First-principles data

r2SCAN+rVV10 run on clean Cu(111), reaction Ru(EtCp)2 → C14H17Ru* + H* (by C-H scission; Ru(EtCp)2 = bis(ethylcyclopentadienyl)ruthenium) at a full inhibitor layer of 3-hexyne (bound by hexyne → C6H9* + ½ H2; 2.7 per nm²), 1.48 nm² of surface per supercell (remark: an unconfirmed saddle; the inhibitors move aside, over an unknown barrier) finished: reacting C···H separation at the transition state = 1.76 angstrom, reacting H···Cu separation at the transition state = 1.59 angstrom, reacting C···Cu separation at the transition state = 2.17 angstrom
r2SCAN+rVV10 run on clean W(110), reaction Hf(NMe2)4 → C8H23HfN4* + H* (by C-H scission; Hf(NMe2)4 = tetrakis(dimethylamido)hafnium) at a full inhibitor layer of butanal (bound by butanal → C4H7O* + ½ H2; 4.0 per nm²), less one molecule per cell,, 1.48 nm² of surface per supercell finished: reacting C···H separation at the transition state = 1.58 angstrom, reacting H···W separation at the transition state = 1.84 angstrom, reacting C···W separation at the transition state = 2.34 angstrom